We ran r²SCAN+rVV10 with HSE06 band edges + a hydrogenic model with r²SCAN's band mass on a H interstitial in ZB InAs (at the chemical-potential limit giving the lowest formation energy, Δμ(H) = -0.71 eV (elemental reference)) (remark: not checked against measurements) and found that its formation energy in the 0 charge state with the Fermi level at the valence band maximum is 1.63 eV.